HSE06 hybrid DFT predicts that oxygen-site phosphorus in ferroelectric LiNbO₃ (R3c) has a distance from the P atom to its nearest neighbour, O (charge +5) of 1.52 Å, a displacement of the P atom from the lattice site (charge +5) of 1.43 Å, a distance from the P atom to its nearest neighbour, O (charge +3) of 1.62 Å, a displacement of the P atom from the lattice site (charge +3) of 1.40 Å, a distance from the P atom to its nearest neighbour, Nb (charge -1) of 2.23 Å and a displacement of the P atom from the lattice site (charge -1) of 0.38 Å.

r2SCAN meta-GGA gives gallium-site phosphorus in corundum-type Ga₂O₃ (remark: this charge state isn't settled) a distance from the P atom to its nearest neighbour, O (charge +2) of 1.68 Å, a displacement of the P atom from the lattice site (charge +2) of 0.15 Å, a distance from the P atom to its nearest neighbour, O (charge +1) of 1.61 Å, a displacement of the P atom from the lattice site (charge +1) of 0.22 Å, a distance from the P atom to its nearest neighbour, O (charge 0) of 1.70 Å and a displacement of the P atom from the lattice site (charge 0) of 0.27 Å.

HSE06 hybrid DFT predicts that zirconium-site phosphorus in tetragonal O₂Zr has a distance from the P atom to its nearest neighbour, O (charge +1) of 1.57 Å, a displacement of the P atom from the lattice site (charge +1) of 0.00 Å, a distance from the P atom to its nearest neighbour, O (charge -1) of 1.62 Å and a displacement of the P atom from the lattice site (charge -1) of 0.69 Å.

DD-RSH-CAM predicts that P on O's site in rutile SnO2 (P42/mnm) (remark: this charge state isn't settled) has a distance from the P atom to its nearest neighbour, O (charge +5) of 1.58 Å, a displacement of the P atom from the lattice site (charge +5) of 1.69 Å, a distance from the P atom to its nearest neighbour, O (charge +3) of 1.63 Å, a displacement of the P atom from the lattice site (charge +3) of 1.39 Å, a distance from the P atom to its nearest neighbour, O (charge +1) of 1.67 Å and a displacement of the P atom from the lattice site (charge +1) of 0.91 Å.

HSE06 hybrid DFT gives hafnium-site phosphorus in hafnon (HfO₄Si) a distance from the P atom to its nearest neighbour, O (charge +1) of 1.62 Å, a displacement of the P atom from the lattice site (charge +1) of 0.83 Å, a distance from the P atom to its nearest neighbour, O (charge -1) of 1.72 Å, a displacement of the P atom from the lattice site (charge -1) of 0.58 Å, a distance from the P atom to its nearest neighbour, O (charge -2) of 1.79 Å and a displacement of the P atom from the lattice site (charge -2) of 0.39 Å.

HSE06 hybrid DFT gives P on Al's site in alpha-Al2O3 (R-3c) a distance from the P atom to its nearest neighbour, O (charge -2) of 1.92 Å, a displacement of the P atom from the lattice site (charge -2) of 0.84 Å, a distance from the P atom to its nearest neighbour, O (charge -4) of 1.72 Å and a displacement of the P atom from the lattice site (charge -4) of 1.26 Å.

r2SCAN meta-GGA gives P on Hf's site in HfZrO4 (Cmmm) a distance from the P atom to its nearest neighbour, O (charge +1) of 1.57 Å, a displacement of the P atom from the lattice site (charge +1) of 0.66 Å, a distance from the P atom to its nearest neighbour, O (charge -1) of 1.68 Å and a displacement of the P atom from the lattice site (charge -1) of 0.54 Å.

r2SCAN meta-GGA gives a phosphorus interstitial defect in O₆Pb₂TiZr (R3m) a distance from the P atom to its nearest neighbour, O (charge +5) of 1.62 Å, a distance from the P atom to its nearest neighbour, O (charge +3) of 1.58 Å and a distance from the P atom to its nearest neighbour, O (charge -1) of 1.68 Å.

r2SCAN meta-GGA gives a phosphorus interstitial defect in GaInO₄Zn (R3m) (remark: this charge state isn't settled) a distance from the P atom to its nearest neighbour, O (charge +5) of 1.52 Å and a distance from the P atom to its nearest neighbour, O (charge +3) of 1.64 Å.

HSE06 hybrid DFT gives P on Pb's site in tetragonal PbTiO3 (P4mm) a distance from the P atom to its nearest neighbour, O (charge +3) of 1.45 Å, a displacement of the P atom from the lattice site (charge +3) of 1.02 Å, a distance from the P atom to its nearest neighbour, O (charge +1) of 1.64 Å, a displacement of the P atom from the lattice site (charge +1) of 0.88 Å, a distance from the P atom to its nearest neighbour, O (charge 0) of 1.64 Å and a displacement of the P atom from the lattice site (charge 0) of 0.88 Å.

DD-RSH-CAM predicts that hafnium-site phosphorus in t-HfO₂ (remark: this charge state isn't settled) has a distance from the P atom to its nearest neighbour, O (charge +1) of 1.55 Å, a displacement of the P atom from the lattice site (charge +1) of 0.00 Å, a distance from the P atom to its nearest neighbour, O (charge -1) of 1.60 Å, a displacement of the P atom from the lattice site (charge -1) of 0.72 Å, a distance from the P atom to its nearest neighbour, O (charge -3) of 1.70 Å and a displacement of the P atom from the lattice site (charge -3) of 1.05 Å.

r2SCAN meta-GGA gives silicon-site phosphorus in alpha-quartz O₂Si (P3₂21) a distance from the P atom to its nearest neighbour, O (charge -1) of 1.59 Å and a displacement of the P atom from the lattice site (charge -1) of 0.24 Å.